Simulation summary

| Crystal | Symmetry | Functional | Result |
|---|---|---|---|
| Cu₂Ga₂TeS₃ | No. 5 | DFT-r2SCAN | electron mass (at 3° from the normal to the bc plane) 0.16 m_e; electron mass (along b) 0.17 m_e; electron mass (at 3° from c) 0.18 m_e |
| Tl₃NdEr₂S₆ | No. 12 | r2SCAN+rVV10 | electron mass (at 3° from the normal to the ab plane) 0.93 m_e; electron mass (across that direction) 1.2 m_e |
| CeTh₂N₄ | No. 55 | DFT-r2SCAN | electron mass (along c) 3.1 m_e; electron mass (along b) 4.5 m_e; electron mass (along a) 12 m_e |
| Na₂CdZrS₄ | No. 10 | DFT-r2SCAN | electron mass (along b) 0.31 m_e; electron mass (along [101]) 0.96 m_e; electron mass (at 3° from [10−1]) 15 m_e |